Computed values

reactant complex of the gas-phase abstraction Co(tmeda)Cl2 + O → Co(CH3N(CH2)CH2CH2N(CH3)CH3)Cl2 + OH, quartet; tmeda: tetramethylethylenediamine by PBE0-D3(BJ)//ωB97X-D3(BJ) (remark: not checked against measurements) → ΔH(298 K) relative to separated reactants -124.9 kJ mol⁻¹
polar orthorhombic HfO2 (#29), Al_Hf-Ta_Hf associate, charge -1, spin 1/2, about C1 symmetry, nucleus: O with 1 Ta at 2.11 Å and 3 Hf at 2.12 to 2.26 Å, 2.11 Å from the atom with the most spin by DD-PBE0 on HSE06 geometries (remark: the electron may be partly the host's own) → ¹⁷O isotropic hyperfine coupling constant 1.16 MHz, axial component of the ¹⁷O hyperfine tensor, (A∥ − A_iso)/2 -3.65 MHz, net unpaired spin inside the atomic Voronoi polyhedron 0.043 electrons
polar orthorhombic Hf0.5Zr0.5O2 (space group 29) with cation-site Tb at 18.8% and compensating O vacancies on 4.69% of the O sublattice, zero stress, single Hf13Zr13Tb6O61 SQS, homogeneous polarization switching via Pbcm, O ions crossing the cation planes by r²SCAN (remark: not checked against measurements; the polar phase is strongly distorted; a more distorted form of the stress-free polar phase is lower) → ferroelectric switching energy barrier 132.4 meV per formula unit, ΔE(reversed − initial), same dopant site occupancy 39.2 meV per formula unit, P_s = ΔP/2 along the c axis 71.9 μC cm⁻²
A-La2O3, Sr_La-Zr_La associate, charge 0, atom: Zr with 5 O at 2.04 to 2.20 Å, part of the defect by HSE06 ΔSCF on r2SCAN geometries (remark: such values missed their lab check, which had only other elements) → Zr 3d core-level shift with respect to Zr_La in the +1 charge state -0.24 eV
CH3CH2I* → C2H5* + I* on Ru(0001) precovered with 1.3 dmbd nm⁻², 1.59 nm² cell, dmbd: 2,3-dimethylbutadiene by harmonic transition-state theory on rev-vdW-DF2 (remark: this method missed its lab check on clean surfaces' barriers; any barrier to entering the layer is left out; further bonds break past the saddle) → base-10 logarithm of the reaction probability per incident gas molecule at 300 °C, if not blocked by the layer 0.0
clean Ge(001)-(2×1) surface, ε_xx = ε_yy = −3.0%, neutral Pb atom on Ge's site, surface supercell of 1.20 nm² by r2SCAN+rVV10 (remark: this method missed its lab check) → E_seg, 9th → 1st (outermost) layer (negative if favorable) -1.40 eV, ΔE_seg (L9 → L3, trough site between dimer rows), <0 favourable -0.34 eV, segregation energy to the 4th atomic layer from the 9th, between the dimer rows (negative = energetically favored) -0.20 eV, energy of the atom in the sixth layer relative to the ninth layer -0.06 eV
a regular Si atom (as a self-trapping site) near the interface of amorphous HfO2 on amorphous SiO2, 2.9 Å into the amorphous SiO2 from interface 1, at a site bonded to 4 O by TASK (remark: one site in one model; a nearby site is lower; not converged with the cell's size; the same calculation in HSE06 missed its lab check) → effective Hubbard correlation energy U of the defect at charge -1 -0.18 eV
(10-10)-oriented β-Si3N4 with HBr adsorbed on its bare surface to an areal density of 3.0 nm⁻², cell area 1.32 nm² by rev-vdW-DF2//r2SCAN+rVV10 (remark: a rebuilt layer, which a real surface needn't reach) → modification-induced vacuum level shift, measured against the potential deep inside the slab -0.51 eV